Calculations on CH<sub>3</sub>CH(CH<sub>3</sub>)OH* → CH<sub>3</sub>C(CH<sub>3</sub>)OH* + H* on Ir(111) precovered with 2.9 PF<sub>3</sub>/nm² (simulation cell of 1.03 nm² in the surface plane) with harmonic transition-state theory on rev-vdW-DF2 (remark: this method missed its lab check on clean surfaces' barriers; may be too fast, as any rise to the separated fragments isn't counted) yield a log10 of the rate constant of the forward reaction in s⁻¹ at 200 °C of 7.1, a log10 of the rate constant of the forward reaction in s⁻¹ at 300 °C of 8.3 and a log10 of the rate constant of the forward reaction in s⁻¹ at 400 °C of 9.1. Calculations on the dissociation step *RhCl(CO) → *RhCl + *CO on the (100) facet of Rh with harmonic transition-state theory on optB88-vdW//rev-vdW-DF2 (remark: the same calculation in rev-vdW-DF2 missed its lab check on barriers) yield a log10 of the rate constant of the forward reaction in s⁻¹ at 200 °C of 8.8, a log10 of the rate constant of the forward reaction in s⁻¹ at 300 °C of 9.5, a log10 of the rate constant of the forward reaction in s⁻¹ at 400 °C of 10.0 and a log10 of the reverse rate constant in s⁻¹ at 300 °C, per site at unit coverages of 10.0. Calculations on the reaction Mo(PhEt)2* → Mo(PhEt)* + PhEt* on Mo(321) (PhEt: ethylbenzene) with harmonic transition-state theory on rev-vdW-DF2 (remark: this method missed its lab check on barriers; an adsorbate's ring lies on the surface, and has nearly left its metal; the barrier may be too low, as DFT didn't follow the whole path) yield a log10 of the rate constant of the forward reaction in s⁻¹ at 200 °C of 9.3, a log10 of the rate constant of the forward reaction in s⁻¹ at 300 °C of 10.0, a log10 of the rate constant of the forward reaction in s⁻¹ at 400 °C of 10.4 and a log10 of the reverse rate constant in s⁻¹ at 300 °C, per site at unit coverages of 6.1.